Calculated properties

disordered RuO₂ on Ru(0001) with an OH density of 3.8 nm⁻² (ruthenium native-oxide model), reaction Ru(chd)(CO)3 → C9H7O3Ru* + H* (by C-H scission; Ru(chd)(CO)3 = tricarbonyl(1,3-cyclohexadiene)ruthenium), 1.57 nm² cell | rev-vdW-DF2//r2SCAN+rVV10 (remark: r2SCAN+rVV10 missed its lab check on barriers; its electronic state is in doubt; one patch of a glass that a learned potential made) | transition-state energy (relative to the separated reactants): 0.27 eV